DFT (PBE) predicts that LiCoF4 (space group P21/c) (+1% uniaxial strain along [010]) has a longest F–neighbour distance in the first coordination sphere of 2.040 Å and an average transverse strain of -0.322 %.

DFT (r2SCAN) predicts that TlNiO2 (space group P63/mmc) has a largest local magnetic moment (spin contribution) of 1.430 μ_B.

DFT (PBEsol) gives rutile-type tungsten dioxide a mean nearest-neighbor separation of 1.970 Å and a cell parameter along the c axis of 2.678 Å.

PET-OMAD-S (machine-learned potential) predicts that orthorhombic zirconium dialuminide (space group Fddd) has a wavenumber of the lowest-lying optical phonon at the Brillouin zone centre (negative if imaginary) of 25.91 cm-1.

DFT (r2SCAN) predicts that Ir3Te5Se (space group Cm) has a density of states N(E) averaged over approximately E$_{F}$ ± 0.2 eV of 0.178 states/eV per atom.

PBE+D4 gives monoclinic Ga$_{5}$AlN$_{2}$P$_{4}$ (space group Cm) a calculated band-gap energy of 0.32 eV.

vdW-DF-cx gives orthorhombic AgAlSeS (space group I2$_{1}$2$_{1}$2$_{1}$) a m$_{e}$* of 0.18 mₑ.

rev-vdW-DF2 gives PbCl2-type stannous chloride (+4.5% (100) biaxial strain, out-of-plane dimension fixed) a hole effective mass (harmonic mean over directions) of 1.356 mₑ, an E$_{strain}$ of 13.15 meV atom⁻¹ and an average in-plane stress (σ$_{xx}$ + σ$_{yy}$)/2 (tensile > 0) of 1.826 GPa.

DFT (PBE) predicts that rhombohedral InGaAsSb (space group R3m) ((0001) biaxial strain, ε = +1.5%) has a V/N of 30.5 Å^3/atom.

WC predicts that hexagonal RbTlTe$_{2}$ (space group P6$_{3}$/mmc) has a C$_{12}$ of 25.64 GPa, a C$_{13}$ of 18.30 GPa and a C$_{33}$ of 46.05 GPa.

DFT (PBEsol) gives orthorhombic Hf$_{3}$SiO$_{8}$ (space group Immm) ((100) biaxial strain, ε = -2.25%) a calculated band-gap energy of 2.72 eV.

DFT (PBEsol) gives rhombohedral Sn$_{2}$Si$_{3}$CGe$_{4}$ (space group R3m) an E$_{f}$ of 0.28 eV/atom.